DFT results

According to PET-OMat-S (machine-learned potential), Pt₂NiIn₄ in R3̄m has a bulk modulus of 89 GPa.
According to PET-MAD-S 1.6 (machine-learned potential), ScZrInGa in P4mm has a bulk modulus of 80 GPa.
At the SevenNet-l3i5 (machine-learned potential) level, TiCoAl in P6₃/mmc shows a bulk modulus of 170 GPa.
According to PET-MAD-S 1.6 (machine-learned potential), Ba₂Ag₆In in P3̄m1 has a bulk modulus of 46 GPa.